DFT results

Pb<sub>3</sub>Cl<sub>3</sub>I<sub>2</sub>Br [R3, #146] by r²SCANh (remark: doubtful: it includes the strain energy of another functional's geometry) → enthalpy of mixing ΔH<sub>mix</sub> from the P3m1 end members PbClI and PbClBr 1.195 meV/atom